Computed values

We ran r²SCAN on the (101) surface of BaCo2Ge2 (I4/mmm) (ending in half a plane of Ba over Co) and found that its surface energy per unit area is 1.11 J/m2.
When a dilute Mn impurity in YbPdIn₂ (Cmcm) is calculated with r²SCAN (remark: it replaces In; with a chemical potential of -0.42 eV for the replaced atom), the solution energy relative to the elemental solute is 0.28 eV.
When a dilute Bi impurity in Nb₃GaC (Cmcm) is calculated with r²SCAN (remark: it replaces Ga; with a chemical potential of -1.14 eV for the replaced atom), the solution energy relative to the elemental solute is 1.04 eV.
When a F monovacancy (VF) in RbZnBe₃F₉ (P6̄c2) (Wyckoff 12l, x/a = 0.08, y/b = 0.42, z/c = 0.12) is calculated with r²SCAN with HSE06 band edges, the emission FWHM at 300 K for hole capture in charge state 0 is 1.08 eV.